With CCSD(T)//ωB97X-D3(BJ), we obtain for the gas-phase dissociative ionization e⁻ + iPrCpH → C5H5⁺ (SMILES [C]1=CC=CC1) + iPr + 2 e⁻ (parent molecule: 1-isopropylcyclopentadiene) (remark: a ground state's spin is unsure) a reaction threshold energy from thermochemistry at 0 K of 12.79 eV.

With PBE0-D3(BJ)/SMD//B3LYP-D4, we obtain for the aqueous cleavage of the Sb-O bond of Sb(OH)2-OSb(OH)2 (a cluster model of the native oxide of a III-V compound of Sb) by F⁻ (explicit solvation by 3 further H2O, 1 mol dm⁻³ etchant, by an associative mechanism) (remark: this method missed its lab check) a Gibbs energy change ΔG for forming the prereaction complex from the separated reactants at 25 °C of 24.8 kJ/mol, an activation free energy from the separated reactants to the first transition state (Sb–F bond formation) at 25 °C of 27.8 kJ/mol, a Gibbs energy change from the separated reactants to the first intermediate (adduct) at 25 °C of 20.3 kJ/mol, a G<sub>rel</sub> of the 2nd TS (2 H transfers, T = 25 °C, zero at isolated reactants) of 55.6 kJ/mol, a free energy of intermediate 2 (an adduct) with respect to the isolated reactants at 25 °C of 53.1 kJ/mol and a G(TS3, H transfer) − G(isolated reactants) at 25 °C of 54.4 kJ/mol.